Simulation summary

Task: estimate the transition-state theory on r²SCAN+rVV10 (no better than guessing on published processes) result for the initial uptake of bis(acetylacetonato)dioxomolybdenum with no inhibitor on bare Mo(110) versus amorphous Ta2O5 with 4.7 OH per nm² (precursor at 10 Pa) (remark: this method missed its lab check on sticking probabilities; first steps on ideal surfaces, not a film's selectivity; one patch of a glass that a learned potential made; the slab has a lower form; this approach missed its lab check on selectivity; uptake on Mo(110) may be too high; uptake on Ta2O5 may be too high).
Answer: log10 of the uptake rate on Mo(110) over that on Ta2O5 (150 °C) 0.0, log10 of the uptake rate on Mo(110) over that on Ta2O5 (250 °C) 0.0 and log10 of the uptake rate on Mo(110) over that on Ta2O5 (350 °C) 0.0